Ca₂PtSi₃ in Fmmm, orthorhombic by r2SCAN -> bulk modulus 81 GPa